Computed values

monoclinic Ni3Co2Se8 (space group C2/m) by r²SCAN -> calculated band gap 0.00 eV